Computed values

ωB97M-V//r2SCAN+rVV10 gives the reaction AlI2* + F* + HI(g) → AlI3* + HF(g) at a top Al atom (originally bonded to 3 F and 3 O) on fluorine-passivated α-Al$_{2}$O$_{3}$(0001) with 10.2 fluorine atoms per nm² (for a reconstructed variant of the surface, lateral cell area 1.37 nm²) (remark: not checked against measurements; a state may be metastable; the starting site has a lower form; the surface has many rebuilt forms, and lower ones may exist) a ΔE of ligand uptake of 1.41 eV.
ωB97M-V//r2SCAN+rVV10 gives the reaction Hf* + DME(g) → Hf(DME)* (DME = 1,2-dimethoxyethane) at a top Hf atom (originally bonded to 4 O and 3 Cl) on chlorinated monoclinic HfO2(-111), with 9.2 Cl per nm² (1.31 nm² cell) (remark: not checked against measurements; includes the strain of a crowded layer; may include a rearrangement of the surface) a ΔE of ligand uptake of -1.38 eV.
RPBE//r2SCAN+rVV10 predicts that the reaction Al* + F* + Hhfac(g) → Al(hfac)* + HF(g) at a top Al atom (originally bonded to 5 F) on AlF$_{3}$ (amorphous) (cell area 1.39 nm²) (remark: not checked against measurements; one site of one small amorphous model) has a ΔE of ligand uptake of 0.28 eV.